Calculated properties

splitting of chemisorbed AlCl2 into adsorbed AlCl and a chlorine adatom on Al-terminated Ni2Al3(10-11) by RPBE//rev-vdW-DF2 -> reaction barrier measured from the adsorbed reactant 0.20 eV
single adatom of Hf at a step of type A (square microfacet) on Co(0001) by RPBE -> minimum Co distance at the step's foot 2.47 angstrom, q_Bader at the step foot 1.11 e, absolute Hirshfeld spin magnetic moment at the base of the step 0.62 μB